{"formula": "Ti3NiAgAl", "sg": "I4/mmm", "xc": "MACE-MPA-0 (machine-learned potential)", "bulk modulus B [GPa]": 128}
{"formula": "Ba4PBiO", "sg": "I4mm", "xc": "MACE-MPA-0 (machine-learned potential)", "bulk modulus B [GPa]": 34}
{"formula": "H6SeSBr2", "sg": "R3m, #160", "xc": "PBEsol+D3", "remark": "doubtful: it relaxed to a cell whose proportions differ from the given one's by over 8%", "bulk modulus B [GPa]": 25}
{"formula": "K2HfHF5", "sg": "Amm2", "xc": "r²SCAN", "bulk modulus B [GPa]": 60}
{"formula": "RbSrSb", "sg": "P4/nmm, #129", "xc": "r²SCAN", "bulk modulus B [GPa]": 16}
{"formula": "Sn4Se5", "sg": "I4/m", "xc": "MACE-MPA-0 (machine-learned potential)", "bulk modulus B [GPa]": 36}
{"formula": "Ti2Ru3Ga", "sg": "P4/mmm, #123", "xc": "PET-OMat-S (machine-learned potential)", "bulk modulus B [GPa]": 201}
{"formula": "In2AlAs2Sb", "sg": "I-4m2", "xc": "PET-OMat-S (machine-learned potential)", "bulk modulus B [GPa]": 49}
{"formula": "CaPt3P", "sg": "I4mm, #107", "xc": "PET-OMat-S (machine-learned potential)", "bulk modulus B [GPa]": 138}
{"formula": "CsLiCu2Br4", "sg": "I222, #23", "xc": "GGA-PBEsol", "bulk modulus B [GPa]": 10}
{"formula": "FePt5", "sg": "P-62m, #189", "xc": "GGA-PBEsol", "bulk modulus B [GPa]": 264}
{"formula": "PdAgSb4", "sg": "P4/mmm, #123", "xc": "r²SCAN", "bulk modulus B [GPa]": 77}
{"formula": "HgMoIr2", "sg": "P4/mmm, #123", "xc": "PET-OMat-S (machine-learned potential)", "bulk modulus B [GPa]": 205}
{"formula": "Mg6In2Ga", "sg": "P-62m, #189", "xc": "PET-OMat-S (machine-learned potential)", "bulk modulus B [GPa]": 42}
{"formula": "CsRbHOCl", "sg": "Cm, #8", "xc": "GGA-PBEsol", "bulk modulus B [GPa]": 16}
{"formula": "MgHfZn", "sg": "P4/nmm, #129", "xc": "BEEF-vdW", "bulk modulus B [GPa]": 66}
{"formula": "CuBSSe", "sg": "Cc, #9", "xc": "GGA-PBEsol", "bulk modulus B [GPa]": 114}
{"formula": "MoRh4", "sg": "I4/mmm, #139", "xc": "r²SCAN", "bulk modulus B [GPa]": 276}
{"formula": "Ca2Pd4InSn", "sg": "P-3m1", "xc": "SevenNet-l3i5 (machine-learned potential)", "bulk modulus B [GPa]": 67}
{"formula": "TaNb5W4Mo4", "sg": "Amm2, #38", "xc": "GGA-PBEsol", "bulk modulus B [GPa]": 249}
{"formula": "YAsS", "sg": "Pnma, #62", "xc": "r²SCAN", "bulk modulus B [GPa]": 88}
{"formula": "ZrCoHg", "sg": "P-62m, #189", "xc": "GGA-PBEsol", "bulk modulus B [GPa]": 151}
{"formula": "TiNi12Sb3", "sg": "P4/mmm, #123", "xc": "GGA-PBEsol", "bulk modulus B [GPa]": 198}
{"formula": "PtCu6", "sg": "I4/mmm, #139", "xc": "PET-OMat-S (machine-learned potential)", "bulk modulus B [GPa]": 154}